DFT results

compound & space group & method & result \\
\hline
Sr2Zn2OSe2F2 & I4/mmm & r2SCAN+D4 & ε(0) 22.0 \\
NaAg3Br3I & P4/mmm & GGA-PBEsol & bulk modulus B 41 GPa \\
V2Cr3 & I4/mmm & HISS & computed E_gap 0.00 eV \\
Hf2TaVS4Se4 & C2/m & rVV10 & lowest ω_opt(Γ) (< 0 if imaginary) -41.82 cm-1 \\